{"compound": "Sc4Ag3Al", "space_group": "P4/mmm", "method": "DFT-r2SCAN", "energy of formation [eV/atom]": -0.32}